1. ordered BaAgBiSe0.5S2.5 [Pm, No. 6]: GGA-PBEsol isotropic shear modulus μ (Hill approximation) 23.08 GPa, Hill-averaged Young's modulus 59.14 GPa, highest zone-center phonon frequency of the computed cell 251.0 cm-1, E_mix (ref. BaAgBiSe3 and BaAgBiS3, both P21/m) 3.317 meV atom⁻¹, ν (Hill average) 0.281, longitudinal acoustic velocity (polycrystalline average) 3.506 km s⁻¹